Simulation summary

Crystal, Symmetry, Case, Functional, Formation enthalpy [eV per atom]
Hf6MnAsP, P-6, spins ferromagnetic, DFT-PBEsol, -0.7